Computed values

fcc Cu(111) on top of hexagonal Zr$_3$Al$_3$C$_5$(0001)
functional: r2SCAN+rVV10
interface separation energy: 2.97 J/m²
shortest interatomic distance across the interface: 2.43 Å
contact potential difference Φ(film) − Φ(substrate): 2.12 eV

cubic Si(100) with an orthorhombic YCuS$_2$(100) overlayer, lattice match 3
functional: r2SCAN+rVV10 with HSE06 band edges
valence-band offset (film minus the substrate): -1.10 eV
conduction-band offset (film minus the substrate): 0.434 eV

ζ-Fe2N-type W$_2$C(010) on wurtzite-derived Zn$_2$PN$_3$(100)
functional: r2SCAN+rVV10 with HSE06 band edges
remark: this method failed a lab check: a barrier's change between two metals on one substrate
barrier height Φ$_{Bn}$: 1.82 eV
barrier height Φ$_{Bp}$: 2.40 eV

LuW on a ZrO$_2$ substrate
functional: r2SCAN
remark: a learned potential made the glass; this method failed a lab check: effective work function on HfO₂
effective metal work function: 3.54 eV

NiGeTeO6 (P-31c)
functional: r2SCAN+U
net magnetization: 0.00 Bohr magnetons per atom

tetragonal CoPt(101) on orthorhombic GeS(100)
functional: r2SCAN+rVV10 with HSE06 band edges
remark: this method failed a lab check: a barrier's change between two metals on one substrate
barrier height Φ$_{Bn}$: 0.784 eV
barrier height Φ$_{Bp}$: 0.905 eV

B2 BeTi
functional: r2SCAN
enthalpy of formation: -0.16 eV atom⁻¹

cubic RuAl(100) on top of tetragonal BaMoO$_4$(001), lattice match 3
functional: r2SCAN+rVV10
remark: this method failed a lab check: work of separation
interface separation energy: 1.38 J/m²

tetragonal LaCuOS(001) with a cubic LaP(100) overlayer
functional: r2SCAN+rVV10 with HSE06 band edges
valence-band offset (film minus the substrate): 0.366 eV
conduction-band offset (film minus the substrate): -2.42 eV

C$_2$TaZr (R-3m)
functional: r2SCAN
V/N: 12.0 Å3/atom

cubic HfN(100)/rhombohedral BaSnF₆(10-10) interface
functional: r2SCAN+rVV10 with HSE06 band edges
remark: this method failed a lab check: a barrier's change between two metals on one substrate
barrier height Φ$_{Bn}$: 0.210 eV
barrier height Φ$_{Bp}$: 7.54 eV

orthorhombic ZrGeTe$_4$(010) on top of stannite-type Ag$_2$ZnSnS$_4$(001)
functional: r2SCAN+rVV10
interface separation energy: 0.310 J/m²
shortest interatomic distance across the interface: 2.87 Å
interfacial dipole: -0.333 eV

Sc6SiS4 (Cmcm)
functional: r2SCAN
first-step mass gain due to Mg uptake: 3.1 %

monoclinic TaON(100) on top of monoclinic HfZrO$_4$(001) [ferroelectric hafnia (100)]
functional: r2SCAN+rVV10
interface separation energy: 3.16 J/m²
shortest interatomic distance across the interface: 2.01 Å
interfacial dipole: 0.568 eV

orthorhombic CoB(210) on top of fcc Cu(111), lattice match 4
functional: r2SCAN+rVV10
interface separation energy: 3.49 J/m²
shortest interatomic distance across the interface: 1.99 Å
contact potential difference Φ(film) − Φ(substrate): 0.447 eV

hexagonal Na$_3$As(0001) with a rhombohedral Bi$_2$Te$_2$Se(0001) overlayer
functional: r2SCAN+rVV10 with HSE06 band edges
valence-band offset (film minus the substrate): -0.924 eV
conduction-band offset (film minus the substrate): -1.34 eV